amorphous In-Ga-Zn oxide (In:Ga:Zn = 4:2:3), O atom (bonded to 2 In and 1 Ga; 2.77 Å from the defect) at an O vacancy (charge +2; the missing O was bonded to 3 In; nearest metals In at 2.3 Å, In at 2.4 Å, In at 2.7 Å, Ga at 3.0 Å and Zn at 3.1 Å) by LAK on r2SCAN geometries (remark: such values missed their lab check; a learned potential made the glass; includes a lasting rearrangement of the glass) => quadrupole coupling C_Q of ¹⁷O 4.20 MHz
a-InGaZnO4 obtained at a quenching rate of 270 K ps⁻¹, O atom (bonded to 1 In, 2 Ga and 1 Zn; 2.69 Å from the defect) at interstitial H (charge -1; as a hydroxyl; nearest metals Ga at 2.5 Å, Ga at 2.6 Å, Zn at 2.6 Å, In at 2.7 Å and Ga at 2.8 Å) by LAK on r2SCAN geometries (remark: such values missed their lab check; a learned potential made the glass; it may ionize in a larger cell; metals trap two of the electrons, and in HSE06 such forms are almost never as stable as charge +1; includes a lasting rearrangement of the glass) => quadrupole coupling C_Q of ¹⁷O -2.10 MHz